CaLaGa3 (Cmcm) | r2SCAN | interband ε$_{2}$ at 0.5 eV 23 | interband ε$_{2}$ at 0.75 eV 23 | interband ε$_{2}$ at 1 eV 23 | interband ε$_{2}$ at 1.25 eV 21 | interband ε$_{2}$ at 1.5 eV 16 | interband ε$_{2}$ at 2 eV 19
CsRbBiF$_{6}$ (P$\bar{3}$1c, #163) | r2SCAN | n(Cs 5p) per atom summed over filled states 6.0 | centroid of the occupied Cs 5p PDOS (E$_{VBM}$ = 0) -6.39 eV | n(Rb 4p) per atom summed over filled states 6.0 | centroid of the occupied Rb 4p PDOS (E$_{VBM}$ = 0) -8.90 eV | n(Bi 6s) per atom summed over filled states 1.5 | centroid of the occupied Bi 6s PDOS (E$_{VBM}$ = 0) -8.13 eV
ZrNb$_{2}$Co (P2$_{1}$/m, #11) | r2SCAN | free-carrier plasma frequency 3.58 eV | rms electron group velocity at E$_{F}$ 2.96 ×10⁵ m/s | electrical resistivity times electron MFP 12.2 ×10⁻¹⁶ Ω m² | minimum plasma energy ħω_p 2.64 eV | maximum plasma energy ħω_p 4.91 eV | resistivity × MFP along the best axis 6.88 ×10⁻¹⁶ Ω m²
V$_{2}$Cu$_{3}$Sb$_{4}$ (P6$_{3}$/mmc, #194) | r2SCAN | electric field gradient V$_{zz}$ at Cu -2.51 ×10²¹ V/m² | η$_{Q}$(Cu) 0.30 | magnitude of e²qQ/h at the Cu site 13.3 MHz | max. NQR freq. (Cu) 6.76 MHz
In$_{2}$Ga$_{2}$Sn (C2/m, #12) | r2SCAN | n(Ga 4p) per atom summed over filled states 2.0 | occupied Ga 4p band centre relative to E$_{F}$ -3.83 eV | n(Sn 5s) per atom summed over filled states 1.4 | occupied Sn 5s band centre relative to E$_{F}$ -7.03 eV | n(Sn 5p) per atom summed over filled states 2.5 | occupied Sn 5p band centre relative to E$_{F}$ -2.97 eV
Cs2Zn4V4O15 (C2/c) | r2SCAN | a-axis hole effective mass 4.1 mₑ | hole mass along the b-axis 23 mₑ
TiPd$_{6}$Sn (P4/mmm, #123) | r2SCAN | n(Sn 5p) per atom summed over filled states 2.5 | occupied Sn 5p band centre relative to E$_{F}$ -4.45 eV
Ag$_{2}$Hf(BO$_{3}$)$_{2}$ (C2/m, #12) | HSE06 | calculated bandgap energy 2.96 eV